- hydroxylated hexagonal La2O3(0001) (10.0 OH/nm²), C atom (in C4H13N2OTi; bonded to 3 H and N; one of 4 alike) of the adsorbed product of the step O-Ti(NMe2)3* + H2O → O-Ti(NMe2)2(OH)* + HNMe2 (earlier: Ti(NMe2)4 binds at O-H and loses NMe2 as HNMe2), adsorption density 0.83 nm⁻²: HSE06 ΔSCF on r²SCAN+rVV10 geometries (remark: not checked against measurements; one of several forms of this termination; the surface is metastable, as it has a lower form; the product may have lower forms; a little less sure, as it converged slowly) core-level C 1s binding-energy shift relative to C bonded to 3 H and N in gaseous Ti(NMe2)4, a mean over 8 such atoms -1.40 eV
- transition state for the gas-phase protolysis reaction TaF4I + HI → TaF3I2 + HF, on the singlet potential energy surface: ωB97X-D3(BJ) imaginary frequency magnitude 812 cm^-1, Σq_Hirshfeld (atoms of reactant 1) -0.09 e
- zinc-blende GeSi in F-43m, Na on Ge's site: HSE06 (remark: not converged with the cell's size; a charge may not be stable) (0/-) CTL above the VBM 0.55 eV, (0/-) CTL below the CBM 0.54 eV
- clean amorphous InGaZnO4 after replacing O with 2 F at 7.7 nm⁻², recoil ejection of In from the surface, θ = 0° kick along the outward normal to In, anchored by 2 In-O and 4 In-F bonds, 1.78 Å below the highest atom, 1.16 nm² cell, 0 K: HSE06 on r²SCAN geometries (remark: not checked against measurements; a learned potential made the glass) energy required to fully detach neutral In without re-optimisation of any atomic positions 14.31 eV
- amorphous indium gallium oxide with an atomic In:Ga ratio of 1:5, O atom (bonded to 1 In and 2 Ga; 3.78 Å from the defect) at interstitial H (charge -1; as H on metal; nearest metals Ga at 1.5 Å, Ga at 2.6 Å, Ga at 2.7 Å, In at 2.8 Å and Ga at 3.1 Å): LAK on r²SCAN geometries (remark: such values missed their lab check; a learned potential made the glass; usually not the lowest form at this charge; includes a lasting rearrangement of the glass) oxygen-17 quadrupolar coupling C_Q 4.54 MHz
- the reaction CH3C(N)NCH2O* → CH3C(N)NCH2* + O* on Cu(111): RPBE//rev-vdW-DF2 (remark: not checked against measurements) reaction energy at infinite separation of the adsorbed species 0.49 eV
- Ge vacancy near the SiO2/strained Si0.75Ge0.25(110) interface (in-plane lattice parameter of Si), depth in Si0.75Ge0.25 = 4.8 Å relative to interface 1, first-shell neighbours 1×Ge, 3×Si: r²SCAN (remark: one site in one model; the carrier is trapped on other atoms nearby; the same calculation in HSE06 missed its lab check) (-1/-2) charge transition level above the VBM of Si0.75Ge0.25 0.40 eV
- (111) surface of CoSi2, terminated by a Si-Co-Si trilayer and initially bare, after adsorbing 0.9 Cl per square nanometre, cell area 1.10 nm²: r²SCAN+rVV10 (remark: from a provisional projection) ⟨ICOHP⟩ of intact Si–Co back bonds, before modification, surface Si sites taking up 1 added Cl -2.43 eV, average Si-Co back-bond ICOHP after surface modification (unbroken bonds, surface Si with 1 added Cl) -2.22 eV
- N on O's site near the interface of SiO2 on Si(001), 0.3 Å into the Si from interface 2, at a site bonded to 2 Si: HISS (remark: one site in one model; the same calculation in HSE06 missed its lab check) thermodynamic charge-state transition energy (0/-1) from the top of the silicon valence band 0.46 eV
- gaseous Si(vinyl)F3, name: trifluoro(vinyl)silane: G0W0@ωB97X-D3(BJ)//ωB97X-D3(BJ) negative of the energy of occupied level 1 relative to vacuum, counted from the highest, degenerate levels grouped 11.4 eV, negative of the energy of occupied level 2 relative to vacuum, counted from the highest, degenerate levels grouped 12.9 eV, negative of the energy of occupied level 3 relative to vacuum, counted from the highest, degenerate levels grouped 15.2 eV, negative of the energy of occupied level 4 relative to vacuum, counted from the highest, degenerate levels grouped 15.5 eV, negative of the energy of occupied level 5 relative to vacuum, counted from the highest, degenerate levels grouped 16.0 eV, negative of the energy of occupied level 6 relative to vacuum, counted from the highest, degenerate levels grouped 16.7 eV
- Ge(110):Cl, reaction Si2H6(g) + Cl* → SiH3* + SiH3Cl(g) (exchange with a surface group; the two bonds swap partners) at a surface Ge atom, surface supercell of 1.36 nm²: ωB97M-V//r²SCAN+rVV10 (remark: not checked against measurements; includes the strain of a crowded layer) binding energy before reaction (negative if bound) -0.31 eV, net reaction energy including product desorption, from separated reactants to separated products -0.96 eV
- alpha-quartz SiO2, phosphorus-tin pair (P_{Si}–Sn_{Si}), total magnetic moment 1 μB for q = 0 and 0 μB for q = -1, metastable configuration at q = -1: HISS (remark: this method missed its lab check) (0/-) CTL above the VBM 6.06 eV, (0/-) CTL below the CBM 2.91 eV
- zircon-type HfSiO4, nickel in an interstitial position (Ni_{i}): r²SCAN (remark: a lower state may be missing) local magnetic moment on the Ni atom in charge state +3, within its PAW sphere 0.84 μB, local magnetic moment on the Ni atom in charge state +2, within its PAW sphere 1.58 μB, local magnetic moment on the Ni atom in charge state +1, within its PAW sphere 0.90 μB
- AlAs in F-43m, under uniaxial tension along [210], all other stress components relaxed: r²SCAN elastic strain energy per atom under a tensile strain of 15% 144.4 meV atom⁻¹, elastic strain energy per atom under a tensile strain of 17.5% 189.8 meV atom⁻¹, elastic strain energy per atom under a tensile strain of 20% 238.4 meV atom⁻¹, elastic strain energy per atom under a tensile strain of 22.5% 289.3 meV atom⁻¹, elastic strain energy per atom under a tensile strain of 25% 341.3 meV atom⁻¹, elastic strain energy per atom under a tensile strain of 27.5% 393.0 meV atom⁻¹
- In-Ga-Zn oxide (amorphous, 1:2:1 metal atomic ratio), O atom (bonded to 1 In and 2 Ga; 3.48 Å from the defect) at an O vacancy holding one H (charge -1; as H on metal; the missing O was bonded to 2 In and 1 Ga; nearest metals Zn at 1.6 Å, Ga at 1.7 Å, In at 2.3 Å, In at 2.5 Å and In at 3.7 Å): r²SCAN (remark: such values missed their lab check; a learned potential made the glass; metals trap two of the electrons, and in HSE06 such forms are almost never as stable as charge +1) oxygen-17 quadrupolar coupling C_Q 4.99 MHz, EFG asymmetry parameter η 0.85
- SiO2/4H-SiC structure (polar faces) after nitridation, C atom (bonded to 1 O at 1.42 Å and 3 Si at 1.89 to 1.95 Å; 3.2 Å from the defect's centre; 0.8 Å into the 4H-SiC from the interface at the C face (000-1) of 4H-SiC) at interstitial H (charge +1; 0.2 Å into the amorphous SiO2 from the interface at the C face (000-1) of 4H-SiC) in a stack: r²SCAN ΔSCF on HSE06 geometries (remark: atoms' shifts narrowly missed their lab check; one small model of the interface) change in the same atom's C 1s binding energy on introducing the defect 0.57 eV